Simulation summary

[DFT-LDA] CoPtCu5 (space group Cm): net moment = 0.22 μB per atom
[WC] L12 Fe3Ge, +2% uniaxial deformation along [001], cell otherwise fixed: net moment = 1.56 μB per atom [experiment: unstrained Fe3Ge (cubic, Pm-3m): saturation moment per atom = 1.65 μB]
[MS1] RbFeF6 (space group R-3), in the KFeF6 lattice: net moment = 0.38 μB per atom
[DFT (PBEsol)] NbFe2 (space group Fd-3m), FM spin arrangement: net moment = 0.54 μB per atom
[DFT-LDA] NpZn3 (space group Pm-3m) (remark: not the ground state): net moment = 0.00 μB per atom
[rev-vdW-DF2] MnPt2Se6 (space group C2/m), AFM stacking of FM (001) layers: net moment = 0.00 μB per atom
[M05-2X] GdCN2F (space group Cmcm), in the LaCN2F lattice: net moment = 1.40 μB per atom
[WC] BaLa2FeS5 (space group I4/mcm), AFM stacking of FM (101) layers: net moment = 0.00 μB per atom
[HSE06 hybrid DFT] CuMn3Ag2 (space group Pm): net moment = 0.68 μB per atom
[DFT (PBEsol)] Mn2ZrCSi (space group Cmcm), spins ferromagnetic: net moment = 0.37 μB per atom
[r2SCAN meta-GGA] InMnGe (space group P4/nmm): net moment = 1.22 μB per atom
[WC] Pb4V3O10 (space group I4/mmm): net moment = 0.17 μB per atom
[LDA+U+SOC] PuI3, sheet: net moment = 1.13 μB per atom
[r2SCAN meta-GGA] TiCo7 (space group Fm-3m), (001) plane strained biaxially by -0.75% (remark: doubtful): net moment = 1.30 μB per atom
[DFT (PBEsol)] GdCr4C4 (space group I4/m) (remark: doubtful): net moment = 0.72 μB per atom
[vdW-DF2] Pd2Ni (space group P-3m1): net moment = 0.49 μB per atom